| compound | symmetry | system | method | remark | isotropic hyperfine parameter a for ²⁷Al [MHz] | ²⁷Al anisotropic hyperfine constant b (A∥ = a + 2b) [MHz] |
|---|---|---|---|---|---|---|
| θ-Al2O3 | C2/m | Mg on Al's site next to interstitial H, charge +1, spin 1/2, on the Al site with 6 O at a mean 1.93 Å, about C1 symmetry, nucleus: Al with 4 O at 1.73 to 1.83 Å, 1.83 Å from the atom with the most spin | HSE06 | HSE06, which gave the structure, may spread the hole too far; the isotropic part lacks core polarization | -22.1 | 1.29 |
| wurtzite AlN | - | palladium at the aluminum position (Pd_Al), charge +1, spin 1, about C3v symmetry, nucleus: Al with 4 N at 1.87 to 1.93 Å, 3.19 Å from the atom with the most spin, mean of 3 alike | DD-PBE0 on HSE06 geometries | the isotropic part lacks core polarization | 3.64 | 0.48 |
| 3C-SiC | F-43m, No. 216 | complex of aluminum at the silicon position and aluminum at the silicon position (Al_Si–Al_Si), 3C polytype, charge -1, spin 1/2, about C2v symmetry, nucleus: Al with 4 C at 1.96 to 2.01 Å, part of the defect, 2.01 Å from the atom with the most spin, mean of 2 alike | DD-PBE0 on HSE06 geometries | the isotropic part lacks core polarization | -24.8 | 8.65 |
| monoclinic ZrO2 | P21/c, No. 14 | complex of aluminum at the zirconium position and nitrogen at the oxygen position (Al_Zr–N_O), charge +3, spin 1/2, on the O site with 3 Zr at a mean 2.09 Å, about C1 symmetry, nucleus: Al with 4 O at 1.81 to 1.89 Å and 1 N at 1.92 Å, part of the defect, 1.92 Å from the atom with the most spin | HSE06 | the isotropic part lacks core polarization | 18.0 | 3.98 |
| ZrSiO4 | I41/amd | Al on Si's site next to a vacancy of O, charge +2, spin 1/2, about C1 symmetry, nucleus: Al with 4 O at 1.69 to 1.85 Å, part of the defect, 2.83 Å from the atom with the most spin | HSE06 | the isotropic part lacks core polarization | -0.01 | 0.77 |
| monoclinic HfO2 | P21/c, No. 14 | complex of aluminum at the hafnium position and copper at an interstitial site (Al_Hf–Cu_i), charge +1, spin 1/2, about C1 symmetry, nucleus: Al with 5 O at 1.79 to 2.13 Å and 1 Cu at 2.49 Å, part of the defect, 2.49 Å from the atom with the most spin | HSE06 | the isotropic part lacks core polarization | -5.64 | 0.75 |